Calculated properties

We ran r2SCAN+rVV10 on face-centered cubic Pt(111) on an orthorhombic LaGaO3(110) substrate (remark: this method failed a lab check: work of separation) and found that its work of separation is 1.21 J m⁻².
When Fm-3m NaBr(100) on R-3m Cs2O(0001) is calculated with r2SCAN+rVV10, the work of separation is 0.162 J m⁻², the minimum distance across the interface d_min is 3.77 Å and the interface dipole is 0.226 eV.
When cubic BeSe(110) on a monoclinic ScAl3N4(010) [wurtzite (11-20)] substrate is calculated with r2SCAN+rVV10, the work of separation is 1.12 J m⁻², the minimum distance across the interface d_min is 1.57 Å and the interface dipole is 1.73 eV.
We ran r2SCAN+rVV10 on bilayer Ca3Cu2O4Br2 and found that its work of separation is 0.292 J m⁻², its interlayer shear stiffness is 24.4 GPa/nm and its vertical gap between the layers' outermost atomic centres is 2.72 Å.
When cubic LaCd(111) on a hexagonal AlN(11-20) substrate is calculated with r2SCAN+rVV10 (remark: this method failed a lab check: work of separation), the work of separation is 1.90 J m⁻².
When Fm-3m NaBr(100) on P-3m1 CaMg2Sb2(10-11), fit 2 is calculated with r2SCAN+rVV10, the work of separation is 0.278 J m⁻², the minimum distance across the interface d_min is 2.73 Å and the interface dipole is -0.722 eV.
We ran r2SCAN+rVV10 on cubic NbC(100) on a rhombohedral Bi(0001) substrate and found that its work of separation is 0.680 J m⁻², its minimum distance across the interface d_min is 2.89 Å and its work function difference (NbC minus Bi) is -0.459 eV.
We ran r2SCAN+rVV10 on cubic KNiF3(100) on a cubic SrTiO3(100) substrate and found that its work of separation is 2.33 J m⁻², its minimum distance across the interface d_min is 1.95 Å and its interface dipole is 1.29 eV.